[r2SCAN+rVV10 with HSE06 band edges] P63/mmc PdTe(10-10) on Ia-3 Sc2O3(110) (remark: this method failed a lab check: a barrier's change between two metals on one substrate): n-type Schottky barrier = 3.13 eV, p-type Schottky barrier = 2.56 eV
[r2SCAN with HSE06 band edges] TaN on InAs(110) (remark: this method failed a lab check: a barrier's change between two contacts on one III–V crystal; this method failed a lab check: a barrier's change between two nitrides or other such compounds on Si or Ge): n-type Schottky barrier = -0.38 eV, p-type Schottky barrier = 0.63 eV
[r2SCAN+rVV10 with HSE06 band edges] Cr(110)/SrF₂(110) (fluorite type): n-type Schottky barrier = 2.84 eV
[r2SCAN+rVV10 with HSE06 band edges] NiS(112̄0) deposited on BaSnO₃(100) (remark: this method failed a lab check: a barrier's change between two metals on one substrate): n-type Schottky barrier = 0.52 eV, p-type Schottky barrier = 2.07 eV
[r2SCAN+rVV10 with HSE06 band edges] TaIr₃(100) deposited on ZnAl₂Se₄(100) (remark: this method failed a lab check: a barrier's change between two metals on one substrate): n-type Schottky barrier = 2.01 eV, p-type Schottky barrier = 1.22 eV
[r2SCAN+rVV10 with HSE06 band edges] Rh₂P(111) deposited on Ga₇Te₁₀(011̄2) (remark: this method failed a lab check: a barrier's change between two metals on one substrate): n-type Schottky barrier = 0.96 eV, p-type Schottky barrier = 0.53 eV
[r2SCAN with HSE06 band edges] Hf₃Rh₅/ZnO(0001̄) (remark: this method failed its lab check): n-type Schottky barrier = -0.10 eV, p-type Schottky barrier = 2.60 eV
[r2SCAN with HSE06 band edges] Ti3Ir on AlN(10-10) (remark: this method failed its lab check): n-type Schottky barrier = 2.82 eV, p-type Schottky barrier = 2.78 eV
[r2SCAN with HSE06 band edges] Ni₃Ge/O-terminated diamond(110) (remark: this method failed its lab check): n-type Schottky barrier = 4.10 eV, p-type Schottky barrier = 1.20 eV
[r2SCAN+rVV10 with HSE06 band edges] Pb(111)/Y₂Si₂O₇(110) (thortveitite type): n-type Schottky barrier = 2.51 eV
[r2SCAN with HSE06 band edges] TiB₂/BP(110) (remark: this method failed a lab check: a barrier's change between two contacts on one III–V crystal; this method failed a lab check: a barrier's change between two nitrides or other such compounds on Si or Ge): n-type Schottky barrier = 1.19 eV, p-type Schottky barrier = 0.75 eV
[r2SCAN+rVV10 with HSE06 band edges] Bi(0001)/ZrSe₃ monolayer junction (remark: the sheet didn't stay whole; this method failed a lab check: a barrier's change between two contacts, against spectra): n-type Schottky barrier = 0.872 eV, p-type Schottky barrier = 0.352 eV
[r2SCAN+rVV10 with HSE06 band edges] Ir(100)/MoSe₂ monolayer junction (remark: this method failed a lab check: a barrier's change between two contacts, against spectra): n-type Schottky barrier = 0.938 eV, p-type Schottky barrier = 0.867 eV
[r2SCAN+rVV10 with HSE06 band edges] Nb₅Si₃(110) deposited on rhombohedral GeTe(112̄0) (remark: this method failed a lab check: a barrier's change between two metals on one substrate): n-type Schottky barrier = 0.54 eV
[r2SCAN+rVV10 with HSE06 band edges] Ru(101̄0) deposited on LaP(100) (remark: this method failed a lab check: a barrier's change between two metals on one substrate): n-type Schottky barrier = -0.32 eV, p-type Schottky barrier = 0.39 eV
[DFT-HSE06] W in place of Ni at the interface of NiSi0.5Ge0.5(10-1) on Si0.5Ge0.5(111), 1.88×10¹⁴ per cm² (remark: a nearly equal site gives another shift; an idealized interface; the same calculation in r2SCAN failed its lab check): ΦBn = 0.55 eV, barrier height for hole injection from the contact = 0.37 eV
[r2SCAN with HSE06 band edges] CuAl2 on Cd2SeTe(110) (remark: this method failed its lab check): n-type Schottky barrier = -0.09 eV, p-type Schottky barrier = 1.18 eV
[r2SCAN+rVV10 with HSE06 band edges] Nb₃Te₄(101̄0) deposited on Na₂PtO₂(001) (remark: this method failed a lab check: a barrier's change between two metals on one substrate): n-type Schottky barrier = 1.23 eV, p-type Schottky barrier = 1.96 eV
[r2SCAN with HSE06 band edges] HfRh3 on AlN(0001) (remark: this method failed its lab check): n-type Schottky barrier = 3.09 eV, p-type Schottky barrier = 2.52 eV
[r2SCAN with HSE06 band edges] Lu₅Si₃/Si(100), with Sb segregation (remark: this method failed its lab check): n-type Schottky barrier = 0.21 eV, p-type Schottky barrier = 0.91 eV
[r2SCAN+rVV10 with HSE06 band edges] TaP(001) deposited on MgGeN₂(100) (remark: this method failed a lab check: a barrier's change between two metals on one substrate): n-type Schottky barrier = 1.34 eV, p-type Schottky barrier = 2.83 eV
[r2SCAN with HSE06 band edges] Ni₄B₃/AlN(101̄0) (remark: this method failed its lab check): n-type Schottky barrier = 2.61 eV, p-type Schottky barrier = 3.00 eV
[r2SCAN+rVV10 with HSE06 band edges] Sb(0001) on SnO(001) (litharge structure): n-type Schottky barrier = -0.10 eV
[r2SCAN+rVV10 with HSE06 band edges] Ta₂Se₃(101̄) deposited on AlGaN₂(010) [wurtzite (10-10)] (remark: this method failed a lab check: a barrier's change between two metals on one substrate): n-type Schottky barrier = 2.35 eV, p-type Schottky barrier = 2.04 eV
[r2SCAN with hybrid band edges] a-Nb₀.₈Ti₀.₂O₂.₀₆N₀.₂₃/4H-SiC gate stack (remark: a learned potential made the glass; this method failed a lab check: barrier for electrons): electron barrier height = -0.42 eV
[r2SCAN with hybrid band edges] amorphous HfSiO4 on InAs (remark: a learned potential made the glass; this method failed its lab check): electron barrier height = 4.222 eV, hole barrier height = 3.103 eV
[r2SCAN with HSE06 band edges] Na/SiGe(110): n-type Schottky barrier = 0.83 eV, p-type Schottky barrier = 0.21 eV
[r2SCAN with HSE06 band edges] Re/diamond(111) (remark: this method failed its lab check): n-type Schottky barrier = 4.52 eV, p-type Schottky barrier = 0.77 eV
[r2SCAN+rVV10 with HSE06 band edges] CoPt(100) deposited on tetragonal HfO₂(100) (remark: this method failed a lab check: a barrier's change between two metals on one substrate): n-type Schottky barrier = 2.41 eV, p-type Schottky barrier = 3.89 eV
[r2SCAN with HSE06 band edges] PtAl₂/α-Ga₂O₃(0001) (remark: this method failed its lab check): n-type Schottky barrier = 0.13 eV, p-type Schottky barrier = 4.50 eV
[r2SCAN with HSE06 band edges] ScNi/AlGaN₂(0001) (remark: this method failed its lab check): n-type Schottky barrier = 0.89 eV, p-type Schottky barrier = 3.29 eV
[r2SCAN+rVV10 with HSE06 band edges] Pd(111) deposited on Si₂CN₄(100) (remark: this method failed a lab check: a barrier's change between two metals on one substrate): n-type Schottky barrier = 3.68 eV, p-type Schottky barrier = 2.09 eV